DFT results

When aqueous [ZrCl2(OH)2(H2O)2] (octahedral, singlet) is calculated with B3LYP-D4/C-PCM with 12 explicit outer waters, the average Zr–Cl bond length is 2.522 angstrom, the mean Zr–OH bond distance is 1.988 angstrom, the mean Zr–O(H2O) bond length is 2.280 angstrom, the total number of HBs donated to the outer solvating waters is 6 and the no. of H-bonds accepted from outer H₂O is 4.